the gas-phase oxidative addition Cu(hfac) + H2O → CuH(hfac)(OH), hfac: hexafluoroacetylacetonate by ωB97M-V//ωB97X-D3(BJ) -> transmission coefficient κ (Eckart tunneling, highest TS, 100 °C) 1, transmission coefficient κ (Eckart tunneling, highest TS, 200 °C) 1, transmission coefficient κ (Eckart tunneling, highest TS, 300 °C) 1, transmission coefficient κ (Eckart tunneling, highest TS, 400 °C) 1
vapor-phase conversion of Rh(CH₂CHCH₂)(CO)₂ into RhH(CH₂CHCH₂)(PH₂)(CO)₂ via PH₃ oxidative addition by ωB97M-V//ωB97X-D3(BJ) -> transmission coefficient κ (Eckart tunneling, highest TS, 100 °C) 1, transmission coefficient κ (Eckart tunneling, highest TS, 200 °C) 1, transmission coefficient κ (Eckart tunneling, highest TS, 300 °C) 1, transmission coefficient κ (Eckart tunneling, highest TS, 400 °C) 1
protonolysis reaction AlH(CH₃)₂ + CH₃C(O)OH → Al(CH₃C(O)O)(CH₃)₂ + H₂ in the gas phase by ωB97M-V//ωB97X-D3(BJ) -> transmission coefficient κ (Eckart tunneling, highest TS, 100 °C) 1, transmission coefficient κ (Eckart tunneling, highest TS, 200 °C) 1, transmission coefficient κ (Eckart tunneling, highest TS, 300 °C) 1, transmission coefficient κ (Eckart tunneling, highest TS, 400 °C) 1
the gas-phase abstraction WH2Cp2 + Br → WHCp2 + HBr by ωB97M-V//ωB97X-D3(BJ) -> transmission coefficient κ (Eckart tunneling, highest TS, 100 °C) 1, transmission coefficient κ (Eckart tunneling, highest TS, 200 °C) 1, transmission coefficient κ (Eckart tunneling, highest TS, 300 °C) 1, transmission coefficient κ (Eckart tunneling, highest TS, 400 °C) 1
the gas-phase protolysis SiH3N(CH3)2 + CH3C(O)OH → SiH2(N(CH3)2)(OC(CH3)(O)) + H2 by ωB97M-V//ωB97X-D3(BJ) -> transmission coefficient κ (Eckart tunneling, highest TS, 100 °C) 1.4, transmission coefficient κ (Eckart tunneling, highest TS, 200 °C) 1.2, transmission coefficient κ (Eckart tunneling, highest TS, 300 °C) 1.2, transmission coefficient κ (Eckart tunneling, highest TS, 400 °C) 1.1
gas-phase abstraction Cu(P(CH3)3)(acac) + NH2 → Cu(CH3C(O)CHC(CH2)O)(P(CH3)3) + NH3, acac: acetylacetonate by ωB97M-V//ωB97X-D3(BJ) -> transmission coefficient κ (Eckart tunneling, highest TS, 100 °C) 8, transmission coefficient κ (Eckart tunneling, highest TS, 200 °C) 3.5, transmission coefficient κ (Eckart tunneling, highest TS, 300 °C) 2.4, transmission coefficient κ (Eckart tunneling, highest TS, 400 °C) 1.9
gas-phase formation of Ir(CH₃O)₂F₄ and HF from Ir(CH₃O)F₅ and CH₃OH by protonolysis by ωB97M-V//ωB97X-D3(BJ) -> transmission coefficient κ (Eckart tunneling, highest TS, 100 °C) 1, transmission coefficient κ (Eckart tunneling, highest TS, 200 °C) 1, transmission coefficient κ (Eckart tunneling, highest TS, 300 °C) 1, transmission coefficient κ (Eckart tunneling, highest TS, 400 °C) 1
gas-phase protolysis Ir(CH2CHCHCH2)Cp + HI → Ir(CH2CHCHCH2)I + CpH by ωB97M-V//ωB97X-D3(BJ) -> transmission coefficient κ (Eckart tunneling, highest TS, 100 °C) 1, transmission coefficient κ (Eckart tunneling, highest TS, 200 °C) 1, transmission coefficient κ (Eckart tunneling, highest TS, 300 °C) 1, transmission coefficient κ (Eckart tunneling, highest TS, 400 °C) 1
gas-phase protolysis Ru(C2H5)Cp(CO)2 + CH3CH2OH → Ru(CH3CH2O)Cp(CO)2 + C2H6 by ωB97M-V//ωB97X-D3(BJ) -> transmission coefficient κ (Eckart tunneling, highest TS, 100 °C) 2.2, transmission coefficient κ (Eckart tunneling, highest TS, 200 °C) 1.6, transmission coefficient κ (Eckart tunneling, highest TS, 300 °C) 1.4, transmission coefficient κ (Eckart tunneling, highest TS, 400 °C) 1.2
NbF₅ + GeH₄ → NbHF₄ + GeH₃F (gas-phase ligand exchange) by ωB97M-V//ωB97X-D3(BJ) -> transmission coefficient κ (Eckart tunneling, highest TS, 100 °C) 1, transmission coefficient κ (Eckart tunneling, highest TS, 200 °C) 1, transmission coefficient κ (Eckart tunneling, highest TS, 300 °C) 1, transmission coefficient κ (Eckart tunneling, highest TS, 400 °C) 1
gas-phase formation of GaI₃ and CH₄ from Ga(CH₃)I₂ and HI by protonolysis by ωB97M-V//ωB97X-D3(BJ) -> transmission coefficient κ (Eckart tunneling, highest TS, 100 °C) 2.4, transmission coefficient κ (Eckart tunneling, highest TS, 200 °C) 1.7, transmission coefficient κ (Eckart tunneling, highest TS, 300 °C) 1.4, transmission coefficient κ (Eckart tunneling, highest TS, 400 °C) 1.3
the gas-phase protolysis Ti(CH3O)2Br2 + CH3OH → Ti(CH3O)3Br + HBr by ωB97M-V//ωB97X-D3(BJ) -> transmission coefficient κ (Eckart tunneling, highest TS, 100 °C) 1, transmission coefficient κ (Eckart tunneling, highest TS, 200 °C) 1, transmission coefficient κ (Eckart tunneling, highest TS, 300 °C) 1, transmission coefficient κ (Eckart tunneling, highest TS, 400 °C) 1
the gas-phase protolysis Rh(C2H4)2Cp + CH3CH2OH → Rh(CH3CH2O)(C2H4)2 + CpH by ωB97M-V//ωB97X-D3(BJ) -> transmission coefficient κ (Eckart tunneling, highest TS, 100 °C) 1, transmission coefficient κ (Eckart tunneling, highest TS, 200 °C) 1, transmission coefficient κ (Eckart tunneling, highest TS, 300 °C) 1, transmission coefficient κ (Eckart tunneling, highest TS, 400 °C) 1
the gas-phase protolysis TiBr3F + HF → TiBr2F2 + HBr by ωB97M-V//ωB97X-D3(BJ) -> transmission coefficient κ (Eckart tunneling, highest TS, 100 °C) 1.3, transmission coefficient κ (Eckart tunneling, highest TS, 200 °C) 1.2, transmission coefficient κ (Eckart tunneling, highest TS, 300 °C) 1.1, transmission coefficient κ (Eckart tunneling, highest TS, 400 °C) 1.1
gas-phase protolysis MoH2Cp2 + HBr → MoHCp2Br + H2 by ωB97M-V//ωB97X-D3(BJ) -> transmission coefficient κ (Eckart tunneling, highest TS, 100 °C) 1.3, transmission coefficient κ (Eckart tunneling, highest TS, 200 °C) 1.2, transmission coefficient κ (Eckart tunneling, highest TS, 300 °C) 1.1, transmission coefficient κ (Eckart tunneling, highest TS, 400 °C) 1.1
BBr₃ + TiCl₄ → BBr₂Cl + TiBrCl₃ (gas-phase ligand exchange) by ωB97M-V//ωB97X-D3(BJ) -> transmission coefficient κ (Eckart tunneling, highest TS, 100 °C) 1, transmission coefficient κ (Eckart tunneling, highest TS, 200 °C) 1, transmission coefficient κ (Eckart tunneling, highest TS, 300 °C) 1, transmission coefficient κ (Eckart tunneling, highest TS, 400 °C) 1
RuH(PF₃)₄ + H₂ abstraction channel of the gas-phase H + RuH₂(PF₃)₄ reaction by ωB97M-V//ωB97X-D3(BJ) -> transmission coefficient κ (Eckart tunneling, highest TS, 100 °C) 1.1, transmission coefficient κ (Eckart tunneling, highest TS, 200 °C) 1.1, transmission coefficient κ (Eckart tunneling, highest TS, 300 °C) 1.1, transmission coefficient κ (Eckart tunneling, highest TS, 400 °C) 1
gas-phase reaction CoCp2 + Si(OCH3)(OSiH3)3 → Co(CH3O)Cp + Si(OSiH3)3(cyclo[CHCHCHCHCH]), second reactant: a molecular model of a methoxy group; surface modeled: silica by ωB97M-V//ωB97X-D3(BJ) (remark: another of the model's groups binds in the highest saddle, which may lie too low) -> highest-TS Eckart tunneling factor at 100 °C (quartet path) 1, highest-TS Eckart tunneling factor at 200 °C (quartet path) 1, highest-TS Eckart tunneling factor at 300 °C (quartet path) 1, highest-TS Eckart tunneling factor at 400 °C (quartet path) 1
the gas-phase ligand exchange TaH2I3 + AlH3 → TaH3I2 + AlH2I by ωB97M-V//ωB97X-D3(BJ) -> transmission coefficient κ (Eckart tunneling, highest TS, 100 °C) 1, transmission coefficient κ (Eckart tunneling, highest TS, 200 °C) 1, transmission coefficient κ (Eckart tunneling, highest TS, 300 °C) 1, transmission coefficient κ (Eckart tunneling, highest TS, 400 °C) 1
gas-phase insertion SiH(N(CH3)2)3 + SiCl2 → CH3N(CH3)Si(N(CH3)2)(SiHCl2)N(CH3)CH3 by ωB97M-V//ωB97X-D3(BJ) -> transmission coefficient κ (Eckart tunneling, highest TS, 100 °C) 1, transmission coefficient κ (Eckart tunneling, highest TS, 200 °C) 1, transmission coefficient κ (Eckart tunneling, highest TS, 300 °C) 1, transmission coefficient κ (Eckart tunneling, highest TS, 400 °C) 1
gas-phase formation of GeCl₃OCH(CH₃)₂ and HCl from GeCl₄ and CH₃CH(CH₃)OH by protonolysis by ωB97M-V//ωB97X-D3(BJ) -> transmission coefficient κ (Eckart tunneling, highest TS, 100 °C) 1.1, transmission coefficient κ (Eckart tunneling, highest TS, 200 °C) 1, transmission coefficient κ (Eckart tunneling, highest TS, 300 °C) 1, transmission coefficient κ (Eckart tunneling, highest TS, 400 °C) 1
SnCl₂ + SiH₂Cl₂ → SnHCl + SiHCl₃ (gas-phase ligand exchange) by ωB97M-V//ωB97X-D3(BJ) -> transmission coefficient κ (Eckart tunneling, highest TS, 100 °C) 1, transmission coefficient κ (Eckart tunneling, highest TS, 200 °C) 1, transmission coefficient κ (Eckart tunneling, highest TS, 300 °C) 1, transmission coefficient κ (Eckart tunneling, highest TS, 400 °C) 1